Simulation summary

crystal	symmetry	system	theory	remark	complete disordering temperature (MLIP-based cluster expansion) [K]
La2Ga6Al	P-3m1	pair: Al Ga	PET-MAD, in a cluster expansion on structures that the potential relaxed and DFT didn't	or higher	4000
Fe3Al2Si4	Cmcm	pair: Al Si	PET-OMATPES, in a cluster expansion on structures that the potential relaxed and DFT didn't	or higher	4000